gallium phosphide, Ga vacancy paired with H at an interstitial site (V(Ga)–H(i)), defect charge of -2 / r²SCAN (remark: such values missed their lab check, which had only other elements; one k-point can split like atoms by about 0.3 eV) / P 2p initial-state CLS (binding-energy scale, perfect-crystal reference) of one atom at a distance of 2.0 Å from the defect centre: -0.35 eV / initial-state P 2p core-level shift (CLS) in binding energy vs. pristine bulk, mean over 3 atoms 2.4 Å from the defect centre: -1.38 eV / initial-state Ga 2p core-level shift (CLS) in binding energy vs. pristine bulk, mean over 3 atoms 3.5 Å from the defect centre: -0.45 eV / initial-state Ga 2p core-level shift (CLS) in binding energy vs. pristine bulk, mean over 6 atoms 3.8 Å from the defect centre: -0.74 eV / initial-state Ga 2p core-level shift (CLS) in binding energy vs. pristine bulk, mean over 3 atoms 4.2 Å from the defect centre: -0.73 eV